compound, space group, case, theory, remark, result
(010) BaSn2O3 surface, #15, "outermost layer 2 Sn, subsurface 2 O, from the bulk band edges", r²SCAN, -, electron affinity 2.44 eV
Rb2(OH)Br, #11, -, r2SCAN+rVV10 with HSE06 band edges, only lower bounds, p type limit above valence band 1.42 eV; n type limit below conduction band -0.37 eV
(101) Sr2Pb2EuCu3O8 surface, #123, "outermost layer 0.5 O (out of CuO2), subsurface half a layer of Cu, CuO1.5 (out of CuO2) and O", r²SCAN, -, tensile surface stress averaged over directions 1.0 N/m
(111) MnSc2O4 surface, #227, "outermost layer half a layer of Sc, subsurface Mn", r2SCAN+U, -, surface energy 1.67 J/m²
CsTa3O6(SeO3)2, #164, oxygen self-interstitial, HSE06, -, transition level above valence band (+2/+1) 1.55 eV; transition level below conduction band (+2/+1) 2.60 eV; transition level above valence band (+1/0) 1.73 eV; transition level below conduction band (+1/0) 2.42 eV; transition level above valence band (0/-2) 2.42 eV; transition level below conduction band (0/-2) 1.73 eV
Ca2VO4Cl, #57, vacancy on the chlorine sublattice, HSE06, further charges may be stable, transition level above valence band (+1/0) 3.66 eV; transition level below conduction band (+1/0) 1.27 eV
Mg2Si2AsP3, #5, vacancy on the arsenic sublattice, DD-RSH-CAM, -, transition level above valence band (+3/+2) 0.43 eV; transition level below conduction band (+3/+2) 1.66 eV; transition level above valence band (+2/+1) 0.53 eV; transition level below conduction band (+2/+1) 1.56 eV; transition level above valence band (+1/0) 1.00 eV; transition level below conduction band (+1/0) 1.09 eV
potassium tellurite, #147, "vacancy on the potassium sublattice, Wyckoff position 1b at (0, 0, 0.5)", r2SCAN with HSE06 band edges, further charges may be stable, emission width at 300 K (electron capture at charge 0) 0.78 eV